Compound, Space group, Case, Theory, Result
tetragonal BiNi₃, "I4/mmm, tetragonal", -, OFR2, formation energy per atom 0.19 eV per atom
trigonal Sc₃As₂Se, "P3̄m1, trigonal", +0.5% uniaxial deformation along [112̄0], PET-OMat-S (machine-learned potential), elastic strain energy 0.169 meV/atom; σ_uniaxial (tensile > 0) 0.540 GPa